Simulation summary

Within rev-vdW-DF2, the band of the symmetric N-H stretch of weakly hydrogen-bonded NH2 bonded to Si (7 modes per cell) at the reacting site before the step N-H* + MoCl5 → N-MoCl4* + HCl on β-Si3N4(0001) with 6.0 NH2 and 6.0 NH per nm² (1.5 nm² cell) (remark: such values missed their lab check in r2SCAN+rVV10) is found to have an intensity-weighted band centre (harmonic) of 3392 cm-1.

F-atom loss on electron ionization of gaseous CF3CHO (products: CF2CHO⁺ + F + 2 e⁻) (parent molecule: trifluoroacetaldehyde) was studied in PBE0-D3(BJ)//ωB97X-D3(BJ), where its 0 K thermochemical threshold energy equals 13.97 eV.

Within DFT (r2SCAN), an O atom (bonded to 2 In and 1 Ga; to 2 In and 2 Ga without the defect; 2.60 Å from the defect) at an O vacancy holding two H (charge 0; as two H on metals; the missing O was bonded to 1 In, 1 Ga and 1 Zn; nearest metals Zn at 1.5 Å, Ga at 2.0 Å, In at 2.2 Å, Ga at 2.8 Å and Zn at 3.7 Å) in amorphous oxide with a metal composition of In:Ga:Zn = 2:1:1 (remark: such values missed their lab check; a learned potential made the glass; the sign means little, as η is near 1) is found to have an electric quadrupole coupling constant C_Q of the O-17 nucleus of -4.09 MHz and a quadrupole asymmetry parameter η of 0.96.

Within harmonic transition-state theory on optB88-vdW//rev-vdW-DF2, SiHCH2CHCH2* ⟶ SiCH2CHCH2* + H* at the Si-terminated (011) facet of PtSi (lattice constants b < a < c) (remark: the same calculation in rev-vdW-DF2 missed its lab check on barriers) is found to have a log10 k_fwd (s⁻¹) at 200 °C of 5.8, a log10 k_fwd (s⁻¹) at 300 °C of 7.1, a log10 k_fwd (s⁻¹) at 400 °C of 8.0 and a log10 of the reverse rate constant in s⁻¹ at 300 °C, per site at unit coverages of 5.3.